First-principles data

## Cd₃BeSe₄ in P4̄3m
r²SCAN results
crystallographic density D_x: 5.40 g cm⁻³
E_hull (compound itself excluded from the hull): 41 meV/atom
crystal binding energy relative to isolated atoms: 2.91 eV atom⁻¹

## B2 YZn in Pm3̄m
r²SCAN results
crystallographic density D_x: 5.65 g cm⁻³
crystal binding energy relative to isolated atoms: 3.18 eV atom⁻¹
density of states at the Fermi level: 0.95 per eV per atom

## AgCuCdSiS₄ in I4̄
r²SCAN results
crystallographic density D_x: 4.45 g cm⁻³
E_hull (compound itself excluded from the hull): 11 meV/atom
crystal binding energy relative to isolated atoms: 3.63 eV atom⁻¹

## LaAuO₂ in R3̄m
r²SCAN results
crystallographic density D_x: 7.88 g cm⁻³
E_hull (compound itself excluded from the hull): 62 meV/atom
crystal binding energy relative to isolated atoms: 5.63 eV atom⁻¹

## Hg₇In₅ in C2/m
r²SCAN results
crystallographic density D_x: 10.45 g cm⁻³
E_hull (compound itself excluded from the hull): 8 meV/atom
crystal binding energy relative to isolated atoms: 1.27 eV atom⁻¹
density of states at the Fermi level: 0.41 per eV per atom

## NaPb₄Se₅ in Immm
r2SCAN+rVV10 results
crystallographic density D_x: 7.48 g cm⁻³
E_hull (compound itself excluded from the hull): 16 meV/atom
crystal binding energy relative to isolated atoms: 3.42 eV atom⁻¹
density of states at the Fermi level: 0.42 per eV per atom

## delafossite CuGaO₂
r2SCAN+rVV10 results
crystallographic density D_x: 6.33 g cm⁻³
E_hull (compound itself excluded from the hull): -12 meV/atom
crystal binding energy relative to isolated atoms: 4.74 eV atom⁻¹
lab value: density = 6.034 g/cm³ (X-ray)

## Ag₂HfBr₆ in R3̄
r2SCAN+D4 results
crystallographic density D_x: 5.57 g cm⁻³
E_hull (compound itself excluded from the hull): 3 meV/atom